Simulation summary

According to r2SCAN+rVV10 on r2SCAN geometries, an added tungsten atom in amorphous SiO₂ of normal density made by bond switching (q = +1, midgap Fermi level, mean over the most stable site in each supercell) (remark: not checked against measurements; the glass is a bond-switching model) has a solution energy (against bulk W) of 5.78 eV and a solution energy (against a free W atom) of -2.58 eV.
At the DFT-r2SCAN level, an additional tin atom in the amorphous Ir₄₅Ta₅₅ matrix (relaxation started from the biggest holes in the network, averaged over sites) (remark: not checked against measurements; a learned potential made the glass) shows a solution energy (against bulk Sn) of 0.84 eV.
At the DFT-r2SCAN level, a single Ir interstitial in borosilicate glass containing four B per 15 Si atoms (q = +1, midgap Fermi level, mean over the most stable site in each supercell) (remark: not checked against measurements; the glass is a bond-switching model) shows a solution energy (against bulk Ir) of 5.90 eV and a solution energy (against a free Ir atom) of -1.20 eV.
At the DFT-r2SCAN level, silver on the aluminum site in cubic rhodium aluminide (RhAl) (space group Pm3̄m) (remark: not checked against measurements) shows a solution energy (against bulk Ag and bulk Al) of 2.43 eV.
According to DFT-r2SCAN, Cl trapped at a vacancy of V in V2AlC (space group P63/mmc) (Cl next to 3 V, one Al atom moved from its own site to a site of V, including the vacancy's formation, Cl taken from Cl2 gas, removed V referred to the pure element) (remark: not checked against measurements) has a solution energy (without zero-point energy) of 3.46 eV and a solution energy (with zero-point energy) of 3.49 eV.
According to PBEsol on rescaled r2SCAN geometries, interstitial O in Ti2CN (space group I41/amd) (most stable site, O takes a site of N and pushes that atom out, O next to 6 Ti and 1 C, one N atom moved from its own site to a site of C, host C displaced off the lattice sites, O taken from O2 gas) (remark: not checked against measurements; the lowest interstitial has a host atom off its site, which may take a high barrier to reach; in the undisturbed crystal it would dissolve less, bind to vacancies much more strongly and perhaps move faster) has a solution energy (without zero-point energy) of 0.37 eV and a solution energy (with zero-point energy from r2SCAN) of 0.39 eV.
According to PBEsol on rescaled r2SCAN geometries, the bound C–vacancy pair, with the vacancy on the V site, in trigonal divanadium nitride (V₂N) (space group P3̄1m) (6 V adjacent to C, host N shifted off the ideal sites, including the cost of creating the vacancy, C supplied by CH₄ with H₂ evolution, pure V as reference for the removed atom) (remark: not checked against measurements; a site further from the vacancy may bind it more) has a solution energy (without zero-point energy) of 4.16 eV and a solution energy (with zero-point energy from r2SCAN) of 3.64 eV.
According to r2SCAN+rVV10 on r2SCAN geometries, an extra Ni atom in amorphous InGaZnO4 (charge +3, Fermi level at mid-gap, mean over cells' lowest sites) (remark: not checked against measurements; a learned potential made the glass) has a solution energy (against bulk Ni) of -1.31 eV and a solution energy (against a free Ni atom) of -6.16 eV.
According to RPBE on r2SCAN geometries, gold on the iridium site in orthorhombic iridium monosilicide (IrSi) (space group Pnma) (chemical potentials bounded by the elemental phases or spontaneous vacancy formation, competing compounds not considered) (remark: not checked against measurements) has a solution energy (Ir-rich, Au from bulk Au) of 1.03 eV and a solution energy (Si-rich, Au from bulk Au) of -0.30 eV.
At the RPBE on r2SCAN geometries level, an extra W atom in amorphous Ta39Al14N47 (relaxed from the largest voids, mean over sites) (remark: not checked against measurements; a learned potential made the glass) shows a solution energy (against bulk W) of 2.33 eV.
According to r2SCAN+rVV10 on r2SCAN geometries, amorphous SiBCN with 8% H and one added Y atom (q = +1, midgap Fermi level, mean over the most stable site in each supercell) (remark: not checked against measurements; the glass is a bond-switching model; the guest binds to a flaw of the glass in some cells; the glass settled further in some cells) has a solution energy (against bulk Y) of -3.79 eV and a solution energy (against a free Y atom) of -8.12 eV.
At the DD-PBE0 on r2SCAN geometries level, atomic Ca incorporated interstitially in silicon-rich a-SiN:H ([H] = 13 at.%) (q = +2, midgap Fermi level, mean over the most stable site in each supercell) (remark: not checked against measurements; the glass is a bond-switching model) shows a solution energy (against a free Ca atom) of -2.52 eV.